DFT results

- interstitial H near the interface of SiO2 on GaN(1-100), 0.1 Å into the amorphous SiO2 from interface 1, bonded to 1 N at charge +1, bonded to 1 N at charge -1: r²SCAN (remark: one site in one model; one charge is only metastable; the H stays a proton, with its electrons on the stack's own atoms; the same calculation in HSE06 missed its lab check) transition level above valence band of GaN (0/-1) 2.37 eV
- N vacancy close to the GaN(1-100)/Si<sub>3</sub>N<sub>4</sub> interface, depth 1.6 Å in GaN from interface 2, 4 Ga nearest neighbours: HISS (remark: one site in one model; the same calculation in HSE06 missed its lab check) transition level above valence band of GaN (+1/0) 3.38 eV, transition level above valence band of GaN (0/-1) 3.38 eV
- N vacancy close to the GaN(0001)/Al<sub>2</sub>O<sub>3</sub> interface, 1.5 Å inside GaN from interface 1, Al<sub>2</sub>O<sub>3</sub>/GaN on the (0001) Ga face: TASK (remark: one site in one model; a metastable level in HSE06; the defect moves or rebonds away from this site; includes a wider rearrangement of the stack; a lower state of another sort isn't counted; the same calculation in HSE06 missed its lab check) transition level above valence band of GaN (+3/+2) 1.40 eV